First-principles data

compound	symmetry	case	method	remark	surface energy [J/m²]
Rb2NaMnO4	P2_1/m	(010) facet, thickness t = 11.9 Å	DFT (PBEsol)	-	0.3
ordered Sn0.5Si2Ge1.5C	Imm2	(100) facet, thickness t = 7.0 Å	DFT-LDA	doubtful: it includes the strain energy of another functional's geometry	1.0
Mg2PdAu6	C2/m	(010) facet, thickness t = 7.9 Å	r²SCAN+SOC	doubtful: it includes the strain energy of another functional's geometry	1.3
pyrite-type GeN2	Pa-3	(001) facet, thickness t = 9.4 Å	MACE-MPA-0+D3(BJ) (machine-learned potential)	-	1.3
eta-UO3	-	(100) facet, thickness t = 7.8 Å	SevenNet-l3i5 (machine-learned potential)	-	0.6
Zr2Pd2AlSb	I-42d	(110) facet, thickness t = 8.8 Å	HSE06 hybrid DFT	doubtful: it includes the strain energy of another functional's geometry	1.8
La3IrPd2Sn3	P-62m	(10-10) facet, thickness t = 6.5 Å	BEEF-vdW	doubtful: it includes the strain energy of another functional's geometry	1.1
In3Sb2	P-3m1	(10-10) surface, 4.2 Å film	HSE06 hybrid DFT	doubtful: it includes the strain energy of another functional's geometry	0.5
BeCd3Te4	I-42m	(100) facet, thickness t = 12.5 Å	MACE-MPA-0 (machine-learned potential)	-	0.5
SrPt2InSb	P21/m	(100) surface, 9.4 Å film	r²SCAN+SOC	doubtful: it includes the strain energy of another functional's geometry	0.8
TiCoAl	P6_3/mmc	(10-10) facet, thickness t = 3.6 Å	vdW-DF2	doubtful: it includes the strain energy of another functional's geometry	2.0
NbW3Mo2	Imma	(110) facet, thickness t = 6.1 Å	SevenNet-l3i5 (machine-learned potential)	-	3.9
Mn2Fe5Co	I4mm	(100) facet, thickness t = 7.9 Å	MEAM (force field)	-	2.0
Ca2Nb2O7	C2/m	(110) facet, thickness t = 10.9 Å	r²SCAN+rVV10	-	0.9
FeCo4	I4/m	(110) surface, 8.8 Å film	PET-OMat-S (machine-learned potential)	-	2.5
BaMgO2	P4/nmm	(100) facet, thickness t = 9.8 Å	MACE-MPA-0 (machine-learned potential)	-	0.9
NbNiAl2	P4/mmm	(110) facet, thickness t = 4.0 Å	r²SCAN+rVV10	-	2.1
Zn3SSeTe	Imm2	(100) surface, 4.0 Å film	rVV10	doubtful: it includes the strain energy of another functional's geometry	0.4
Sr3PdSn3Bi2	P-62m	(10-10) surface, 14.1 Å film	MACE-MPA-0 (machine-learned potential)	-	0.4
Na2CdTiO4	I-4	(100) facet, thickness t = 5.1 Å	r2SCAN meta-GGA	-	0.8
Hg3ZnSe4	I-42m	(100) surface, 9.0 Å film	GAM	doubtful: it includes the strain energy of another functional's geometry	0.4
CoPt2Ni3	P-3m1	(10-10) facet, thickness t = 6.8 Å	r²SCAN+rVV10	doubtful: it includes the strain energy of another functional's geometry	2.3
RhAl6Ge2	P-62m	(10-10) facet, thickness t = 5.8 Å	MS-B86bl	doubtful: it includes the strain energy of another functional's geometry	0.9
AgSbSe	Pnma	(010) facet, thickness t = 8.6 Å	HISS+SOC	doubtful: it includes the strain energy of another functional's geometry	0.4